First-principles data

Q: What does transition-state theory on HSE06-D3(BJ)//r2SCAN+rVV10 give for the reaction O-MoCl4* + iPrOH → O-MoCl3(OiPr)* + HCl (co-reactant's ligand exchange; following O-H* + MoCl5 → O-MoCl4* + HCl; the grafted Mo is bonded to one O of the surface) on α-cristobalite SiO2(101) with 4.9 single silanols per nm² (1.63 nm² cell) (remark: r2SCAN+rVV10 missed its lab check on barriers; the products lie above the transition state)?
A: The log10 of the rate constant of crossing the barrier in s⁻¹ (from the adsorbed state, 100 °C) is 2.3, the log10 of the rate constant of crossing the barrier in s⁻¹ (from the adsorbed state, 200 °C) is 4.4, the log10 of the rate constant of crossing the barrier in s⁻¹ (from the adsorbed state, 300 °C) is 5.8 and the log10 of the rate constant of crossing the barrier in s⁻¹ (from the adsorbed state, 400 °C) is 6.7.

Q: What does transition-state theory on rev-vdW-DF2//r2SCAN+rVV10 give for the reaction BCl2* → BCl* + Cl* (decomposition of an adsorbed fragment; the group's Cl moves to a surface Si atom that is two bonds from its site, and its B atom bonds to a surface Ge atom that is two bonds from its site) at the two atoms of one dimer (Si-BCl2 and Si-Cl) on otherwise clean Si0.5Ge0.5(001)-2×1, strained to the lattice of Si (−2.0%) (2.36 nm² cell) (remark: r2SCAN+rVV10 missed its lab check on barriers; a state with two lone dangling bonds may have a lower, spin-polarized form; one random arrangement of the alloy)?
A: The log10 of the rate constant of crossing the barrier in s⁻¹ (from the start of the path, 400 °C) is 7.8, the log10 of the rate constant of crossing the barrier in s⁻¹ (from the start of the path, 600 °C) is 8.9, the log10 of the rate constant of crossing the barrier in s⁻¹ (from the start of the path, 800 °C) is 9.6 and the log10 of the rate constant of crossing the barrier in s⁻¹ (from the start of the path, 1000 °C) is 10.1.